DFT results

According to RPBE, the (0001) surface plane of hexagonal Ba$_2$LiP in #194 (remark: on (0001), nearest to Li and P) has a dissociative adsorption barrier of gas-phase N$_2$ (RPBE) of 1.15 eV, an activation barrier E$_a$ for N$_2$(ads) dissociation calculated with the RPBE functional of 1.85 eV, a RPBE energy of the N$_2$ dissociation transition state relative to the gas-phase molecule and clean surface of 1.15 eV and a final-state energy E$_{FS}$ for N$_2$ dissociation (adjacent fragments, RPBE) of -0.71 eV.